Calculated properties

BeCdSi2As4 (space group I-4), -0.75% uniaxial strain along [001]
functional: PBEsol
mean atomic volume: 21 A^3/atom

Mg3Zn2 (space group P-3m1)
functional: PBEsol
mean atomic volume: 19 A^3/atom

Ni5Al3 (space group Im-3m)
functional: MACE-MPA-0 (machine-learned potential)
mean atomic volume: 12 A^3/atom

NaBeN (space group Cmce)
functional: PET-OMat-S (machine-learned potential)
lowest Γ-point phonon frequency excluding acoustic modes (imaginary reported as negative): 80.46 1/cm